Simulation summary

At the B2GP-PLYP-D3(BJ)//ωB97X-D3(BJ) level, gaseous GaH(NH2)2 (name: diamidohydridogallium) (remark: not checked against measurements) shows an adiabatic ionization energy of 8.89 eV. According to optB88-vdW//rev-vdW-DF2, the Si-terminated ZrSi2(021) surface with an adsorbed layer of atomic carbon (lattice constants c < a < b) (surface cell area 0.92 nm²) (remark: not checked against measurements) has a mean formation energy per adsorbate (1.1 per nm², against CH4(g) and H2(g)) of 1.30 eV and a mean formation energy per adsorbate (4.4 per nm², against CH4(g) and H2(g)) of 1.66 eV. At the PBEsol on r2SCAN+rVV10 geometries level, an isolated slab with 4 metal-atom layers built from bulk ferroelectric Pca21 HfO2 in the (001) orientation (polar axis along c, 2 H2O adsorbed on each surface and 1 H⁺ transferred from the positive to the negative surface per 26 Å² cell) (remark: not checked against measurements) shows a surface energy (mean of both faces, relative to the crystal and free H2O at 0 K) of -0.29 J/m2, an energy relative to the bulk monoclinic (P21/c) phase and free H2O at 0 K of -59.4 meV per cation and an energy of the crystal that it was cut from relative to the bulk monoclinic (P21/c) phase of 60.0 meV per cation. At the CCSD(T)//ωB97X-D3(BJ) level, the gas-phase dissociative electron attachment e⁻ + WO2Me → W(O)Me + O⁻ (remark: not checked against measurements; some of this molecule's thresholds have a large triples correction) shows a thermochemical threshold energy at 0 K of 6.06 eV. At the r2SCAN+rVV10 level, the reaction O-H* + HfCp2Cl2 → O-Hf(C5H5)2Cl* + HCl (HfCp2Cl2 = dichlorobis(cyclopentadienyl)hafnium) at a full inhibitor layer of acetic acid (bound by AcOH + OH* → C2H3O2* + H2O; 3.4 per nm²) on amorphous SiO2 surface with an OH density of 4.1 nm⁻² (1.45 nm² supercell) (remark: not checked against measurements; a spectator ligand has slipped on or left its metal; an unconfirmed saddle; one patch of a glass that a learned potential made; the slab has a lower form) shows a transition-state energy (relative to the separated reactants) of 1.81 eV, an activation barrier (from the adsorbed state) of 2.75 eV and a shift of the transition-state energy by the inhibitor (inhibited less uninhibited surface, each at its best site) of 2.26 eV. At the rev-vdW-DF2//r2SCAN+rVV10 level, the reaction AlI2* + F* + HI(g) → AlI3* + HF(g) at a top Al atom (originally bonded to 2 O and 2 F) on amorphous Al2O3 with 7.2 F per nm² (1.11 nm² cell) (remark: not checked against measurements; a state may be metastable; one patch of a glass that a learned potential made; the surface is metastable, as it has a lower form) shows a reaction energy of the ligand's uptake of 1.28 eV. According to HSE06 ΔSCF on r2SCAN geometries, the O_N–Mg_Al pair in wurtzite AlN (charge 0, atom: Mg with 3 N at 2.00 to 2.03 Å and 1 O at 2.08 Å, part of the defect) (remark: such values missed their lab check, which had only other elements; the frozen core may make Mg's shifts 10 to 20% too large) has a core-level Mg 2p binding-energy shift (relative to Mg on Al's site at charge -1) of 1.20 eV. At the ωB97X-D3(BJ) level, gaseous Pt(OH)⁻ (singlet, anion of: hydroxoplatinum) shows a zero-point energy of 0.328 eV. At the r2SCAN+rVV10 level, one HCl molecule in amorphous silicon oxycarbide with 9% C and no H (modelled as Si42C10O64) (at one cell's lowest site, centred 3.16 Å from the nearest atom of the undisturbed glass, closest contact H to O 1.96 Å) (remark: not checked against measurements; the glass is a bond-switching model; for the intact gas, which may also react with the glass) shows a solution energy (from the free gas, negative if bound) of -0.44 eV and a zero-point correction to the solution energy of 0.05 eV. At the r2SCAN-D4/SMD//B3LYP-D4 with 12 explicit outer waters level, the aqueous-phase reaction of [Ru(NO3)2(H2O)4]⁺ with NO3⁻ giving [Ru(NO3)3(H2O)3] + H2O (ligand, in any protonation state: nitrate) (remark: the same calculation in ωB97M-V/SMD missed its lab check; the method's mean absolute error on like measurements is 1.9 log units) shows a log10 of the binding constant at 25 °C of 4.0. According to r2SCAN+rVV10, the etch step (*Ge)(*GeH)(*Si)Si(OH) + H2O(g) + H2O(g) → (*GeH)(*Si)Si(OH)2 + *GeH + H2O(g) (H2O breaking the Si-Ge back bond, with a second H2O as the proton's relay) on Si0.5Ge0.5(100) fully covered by OH–Si–Ge–H dimers, with the adsorbates on alternating sides of the row (initial d(Si–O) = 1.66 Å, d(Si–Si) = 2.36 Å, d(Si–Ge) = 2.39 and 2.47 Å at the reacting Si, 2.39 Å bond cleaved, 1.22 nm² supercell) (remark: its k-points omit Γ, so the gap may be too wide; one random arrangement of the alloy) has a lowest unoccupied level of the slab (after the step, with any gaseous product gone, relative to vacuum) of -3.12 eV. At the ωB97X-D3(BJ) level, the pre-reaction complex of the gas-phase silylation TaBr5 + Si2H6 → Ta(SiH3)Br4 + SiH3Br (spin multiplicity 1) shows a Si-Br distance (bond that the reaction forms) of 3.59 Å and a Si-Br Mayer bond order (bond that the reaction forms) of 0.02.